compound & space group & case & functional & remark & ¹⁷⁷Hf Fermi contact hyperfine interaction [MHz] & ¹⁷⁷Hf anisotropic hyperfine parameter b (A∥ = a + 2b) [MHz] \\
\hline
polar orthorhombic hafnium(IV) oxide & Pca21 & complex of a substitutional Sr impurity at the Hf site and a substitutional F impurity at the O site, charge 0, spin 1/2, on the O site with 3 Hf at a mean 2.10 Å, about C1 symmetry, nucleus: Hf with 7 O at 2.02 to 2.27 Å, 2.08 Å from the atom with the most spin & HSE06 & this charge is never the stable one; the electron may be partly the host's own; the isotropic part lacks core polarization & -26.0 & -0.78 \\